Task: estimate the r2SCAN shifted to the HSE06 gap + spin-orbit coupling result for C2H6BiN9OS (P-1).
Answer: absorption threshold for vertical transitions at α = 1 μm⁻¹ 3.30 eV, calculated absorption edge offset above Eg 0.14 eV, absorption threshold for vertical transitions at α = 10 μm⁻¹ 3.52 eV, direct optical absorption coefficient α at λ = 589 nm 0.00 per μm and photovoltaic efficiency limit of a 0.5 μm film from direct optical transitions 2.1 %

Task: estimate the DFT (r2SCAN) result for triclinic La₁₃Gd₃O₂₄ (#1).
Answer: hole effective density of states (Nv) at 300 K 3.9e+20 per cm³, splitting between the top valence band and the next same-spin band 0.00 eV and depth of the opposite-spin valence-band top below the VBM 0.04 eV

Q: What does DFT (r2SCAN) give for monoclinic PdPt₂F₉ (#5)?
A: The elastic constant C44 is 5.1 GPa, the elastic constant C55 is 42.5 GPa, the elastic constant C66 is 16.4 GPa, the elastic constant C15 is 22.6 GPa, the elastic constant C25 is -7.3 GPa and the elastic constant C35 is 9.4 GPa.

Q: What does hybrid DFT (HSE06) give for trigonal MgZrCl₆ (#163)?
A: The calculated energy gap is 4.9 eV.

Task: estimate the DFT (r2SCAN) result for Ca2Au3Bi (P6/mmm).
Answer: color coordinate L* 68, a* coordinate in CIELAB color space 8, CIELAB b* -2 and CIELAB chroma C* 8

Task: estimate the r2SCAN shifted to the HSE06 gap result for monoclinic zinc ultraphosphate (#14).
Answer: absorption threshold for vertical transitions at α = 1 μm⁻¹ 7.94 eV, calculated absorption edge offset above Eg 0.90 eV, absorption threshold for vertical transitions at α = 10 μm⁻¹ 8.86 eV, direct optical absorption coefficient α at λ = 589 nm 0.00 per μm and photovoltaic efficiency limit of a 0.5 μm film from direct optical transitions 0.0 %

Task: estimate the DFT (r2SCAN) result for Sc6WSb2 (P-62m).
Answer: density of states at the Fermi level with spin-orbit coupling 0.37 per eV per atom

Task: estimate the hybrid DFT (HSE06) result for hexagonal CsAcO₂ (#194).
Answer: calculated energy gap 4.2 eV

Task: estimate the DFT (r2SCAN) result for tetragonal Y₂Ir₃ZnSi₄ (#115).
Answer: formation energy per atom -1.0 eV atom⁻¹

Task: estimate the r2SCAN+rVV10 shifted to the HSE06 gap result for rhombohedral KBiZn₂Cl₈ (#148).
Answer: refractive index perpendicular to the c axis at 589 nm 1.92 and refractive index nc at 589 nm 1.94

Task: estimate the r2SCAN+U result for YMn2O6 (P-31m).
Answer: magnetic moment per atom 0.6 μB per atom

Q: What does r2SCAN+U give for monoclinic Cr(PO₄)F (#15)?
A: The average volume per atom is 12 Å^3/atom.